intermetallic Pt5Ga3 [Cmmm, orthorhombic], interstitial B atom
functional: DFT (r2SCAN)
binding energy of one added B atom: -0.73 eV
volume that one added B atom takes up: 20.7 Å³
change of the cell's net moment with one B atom added: 0.00 μB